Simulation summary

| formula | symmetry | case | method | remark | valence band maximum below the vacuum level [eV] | experiment |
|---|---|---|---|---|---|---|
| α-cristobalite silicon dioxide | - | (001) face, 7.0 Å thick layer | HSE06 hybrid DFT | - | 9.3 | SiO2 (amorphous): ionisation energy 9.4 eV |
| ordered SnS0.5Se0.5 | Amm2 | two-dimensional crystal, N = 4 layers | rev-vdW-DF2 | doubtful | 4.5 | - |
| sodium yttrium sulfide | R-3m | (11-20) face, 7.9 Å thick layer | r2SCAN meta-GGA | - | 5.2 | - |
| α-tin(II) sulfide | - | (010) face, 6.0 Å thick layer | DFT (PBEsol) | - | 5.3 | SnS (Pnma): ionisation energy 4.71 eV (single crystal, 300 K, XPS) |
| Al2GaP3 | P3m1 | (11-20) face, 3.9 Å thick layer | DFT (PBE) | - | 5.9 | - |
| ordered Hf0.5Ti0.5O2 | P2/c | (001) face, 7.6 Å thick layer | HSE06 hybrid DFT | - | 7.0 | - |
| ordered AlSe0.5S0.5 | - | two-dimensional crystal | TPSS | - | 6.2 | - |
| Ga4AlN5 | I-4 | (100) surface, 3.5 Å film | DFT (PBE) | - | 5.1 | - |